Simulation summary

r2SCAN predicts that Au₂PdMg₂ (#12) has a real part of the dielectric function at 633 nm of -13 and an Im(ε) at 633 nm of 8.6.
r2SCAN predicts that Fe₄HfGe₆ (#121) has a ratio of bulk modulus to shear modulus of 1.36, a longitudinal sound velocity of 5.34 km s⁻¹, a S-wave velocity V_S of 3.25 km s⁻¹, a Debye sound velocity v_D of 3.59 km s⁻¹, a Debye temperature (Θ_D) of 437 K and a minimum lattice contribution to the thermal conductivity of 1.1 W m⁻¹ K⁻¹.
r2SCAN gives Zn₄NaAs₃ (#166) a conduction-band effective mass of 0.26 m₀.
r2SCAN gives RhRuMgSi (#216) an average volume per atom of 13.1 A^3/atom.
r2SCAN predicts that IrSrGe₃ (#107) has a wavelength of the dip in R(λ) of 460 nm and a reflectivity at the dip of 42 %.
r2SCAN predicts that KSbO2 (C2/c) has an electron density-of-states effective mass of 0.66 m₀, an effective conduction band density of states (300 K) of 1.4e+19 per cm³, an E_CB2 − E_CB1 of 1.63 eV, a hole effective mass of 2.1 m₀, a m*_DOS,h of 4.6 m₀ and an effective density of states in the valence band at room temperature of 2.5e+20 per cm³.
r2SCAN predicts that Fe2NiAl (F-43m) has an average Bader volume per Fe atom of 12.8 Å^3, an average Bader volume per Ni atom of 14.8 Å^3 and an average Bader volume per Al atom of 6.0 Å^3.
r2SCAN+rVV10 gives C5H11NO (Fdd2) a conduction-band effective mass of 3.70 m₀.
r2SCAN predicts that Pd₉Cr₂V (#123) has an electric field gradient V_zz at V of -2.03 ×10²¹ V/m², a vanadium electric field gradient (EFG) asymmetry parameter of 0.00, a V NQCC (absolute value) of 2.56 MHz, a max. NQR freq. (V) of 0.548 MHz, an electric field gradient V_zz at Cr of -0.30 ×10²¹ V/m² and a chromium electric field gradient (EFG) asymmetry parameter of 0.00.
r2SCAN+U gives Ba4Mn3PuO12 (C2/m) a m_e* along b of 4.8 m₀ and a conduction-band effective mass along c of 21 m₀.
r2SCAN gives Ti₆C₄Bi (#63) a R at λ = 450 nm of 47 %, a R at λ = 550 nm of 46 %, a R at λ = 633 nm of 46 % and a R at λ = 650 nm of 47 %.
r2SCAN gives BiSnAu₆ (#25) an electric field gradient V_zz at Sn of -9.17 ×10²¹ V/m², a tin electric field gradient (EFG) asymmetry parameter of 0.16, an electric field gradient V_zz at Bi of -19.9 ×10²¹ V/m², a bismuth electric field gradient (EFG) asymmetry parameter of 0.73, a Bi NQCC (absolute value) of 203 MHz and a max. NQR freq. (Bi) of 32.4 MHz.
r2SCAN gives Ba2MgGa4Ge3 (P-4m2) a R at λ = 450 nm of 59 %, a R at λ = 550 nm of 56 %, a R at λ = 633 nm of 57 % and a R at λ = 650 nm of 58 %.
r2SCAN+rVV10 gives La₆P₂NSe₃ (#12) a L* value of 52, an a* of -8, a CIELAB b* of -10 and a C* of 13.
r2SCAN+rVV10 predicts that InCaSb (#63) has a centre of gravity of the occupied Sb 5p states with respect to the Fermi energy of -2.67 eV.
r2SCAN+rVV10 gives NbCsSBr₄ (#5) a Br 4p-band center vs. VBM (occupied states) of -1.60 eV.
r2SCAN predicts that Nb4SiC2 (Cmcm) (remark: metallic, and in good metals electrons carry most of the heat) has a ratio of bulk modulus to shear modulus of 2.00, a longitudinal sound velocity of 7.36 km s⁻¹, a S-wave velocity V_S of 4.03 km s⁻¹, a Debye sound velocity v_D of 4.50 km s⁻¹, a Debye temperature (Θ_D) of 560 K and a minimum lattice contribution to the thermal conductivity of 1.5 W m⁻¹ K⁻¹.
HSE06 predicts that MnSeS (#160) has a computed minimum direct band gap of 0.75 eV.
r2SCAN+rVV10 predicts that AuCsI₂Cl (#139) has an electron density-of-states effective mass of 1.4 m₀, an effective conduction band density of states (300 K) of 4.4e+19 per cm³, an E_CB2 − E_CB1 of 2.18 eV, a hole effective mass of 0.19 m₀, a m*_DOS,h of 0.93 m₀ and an effective density of states in the valence band at room temperature of 2.3e+19 per cm³.
r2SCAN predicts that NiCuZn (C2/c) has a g(E_F) of 0.39 per eV per atom.
r2SCAN+U+rVV10 shifted to the HSE06 gap gives lithiophorite (LiMn₃Al₂O₁₂H₆) a computed optical absorption onset relative to E_g of 0.12 eV, a direct absorption onset at α = 10 μm⁻¹ of 4.42 eV, an α_dir(589 nm) of 0.00 per μm and an ideal solar cell efficiency for a 0.5 μm thick absorber with direct absorption only of 3.9 %.
r2SCAN+rVV10 predicts that Ag(C₆H₆N₄)(PF₆) (#2) has a per-atom electron population of the occupied Ag(4d) states of 9.8, an Ag 4d-band center vs. VBM (occupied states) of -2.24 eV, a per-atom electron population of the occupied C(2p) states of 2.8, a C 2p-band center vs. VBM (occupied states) of -5.53 eV, a per-atom electron population of the occupied P(3p) states of 0.8 and a P 3p-band center vs. VBM (occupied states) of -8.85 eV.
r2SCAN gives BaZn2As2 (P-3m1) an effective hole mass parallel to the ab plane of 0.29 m₀ and a hole effective mass along [001] of 0.62 m₀.
r2SCAN+U gives FeMnY₂O₆ (#14) a m_e* along b of 1.0 m₀, an electron effective mass along the a axis of 1.3 m₀ and an effective electron mass along c* of 3.2 m₀.
r2SCAN predicts that AlCuIrMg (#216) has a wavelength of the dip in R(λ) of 420 nm and a reflectivity at the dip of 41 %.
r2SCAN+U gives RuCoO₄ (#109) an electric field gradient V_zz at Co of -2.21 ×10²¹ V/m², a cobalt electric field gradient (EFG) asymmetry parameter of 0.64, a Co NQCC (absolute value) of 22.4 MHz, a max. NQR freq. (Co) of 4.60 MHz, an electric field gradient V_zz at Ru of 15.0 ×10²¹ V/m² and a ruthenium electric field gradient (EFG) asymmetry parameter of 0.91.
When TiSe (phase not stated) is measured, the formation enthalpy is -1.15 eV/atom (298.15 K, provisional value, uncertainty 42 kJ/mol, phase homogeneity range uncertain, calorimetry). r2SCAN+rVV10 predicts that TiSe (#11) has a formation energy of -1.25 eV per atom.
r2SCAN gives Cu₄Hf₃Si₆ (#139) an ε_2^inter(3 eV) of 16 and an ε_2^inter(5 eV) of 11.
r2SCAN gives Co₃YB₂ (#191) a net magnetic moment μ of 0.00 μB per atom.
r2SCAN shifted to the HSE06 gap gives AuGdNd₂O₆ (#2) an index of refraction at 37° to the a-axis for a wavelength of 589 nm of 2.02, a principal refractive index at 589 nm (axis inclined 30° to c) of 2.22 and a n (λ = 589 nm, E at 21° to b) of 2.29.
r2SCAN+rVV10 predicts that RaH₂Br₄ (#43) has a computed lowest direct bandgap including spin-orbit interaction of 4.48 eV.
r2SCAN predicts that Cu₃La₂Ca (#123) (remark: metallic, and in good metals electrons carry most of the heat) has a ratio of bulk modulus to shear modulus of 2.25, a longitudinal sound velocity of 3.59 km s⁻¹, a S-wave velocity V_S of 1.90 km s⁻¹, a Debye sound velocity v_D of 2.12 km s⁻¹, a Debye temperature (Θ_D) of 220 K and a minimum lattice contribution to the thermal conductivity of 0.50 W m⁻¹ K⁻¹.